Simulation summary

1. NiFe (space group R-3m): DFT-PBE mean density of states in a window of roughly ±0.2 eV centred on E_F 0.904 states/eV per atom, mean Fermi speed 3.456 10⁵ m/s, spin polarisation of the electronic states near the Fermi level -61.36 %, largest local magnetic moment (spin contribution) 2.549 μB [expt.: Fe0.5Ni0.5 (alloy, Fm-3m): ordered moment 2.54 μB (single crystal, for Fe, 300 K, disordered, neutron scattering)]
2. ZrTiCoSi2 (space group I-4m2): PW91 mean density of states in a window of roughly ±0.2 eV centred on E_F 0.877 states/eV per atom, spin polarisation of the electronic states near the Fermi level 39.57 %, largest local magnetic moment (spin contribution) 0.737 μB
3. TiPtS2Se2 (space group P-3m1): LAK mean density of states in a window of roughly ±0.2 eV centred on E_F 0.129 states/eV per atom
4. Pt2Mo-type Ni2V (space group Immm): vdW-DF mean density of states in a window of roughly ±0.2 eV centred on E_F 0.845 states/eV per atom, mean Fermi speed 3.571 10⁵ m/s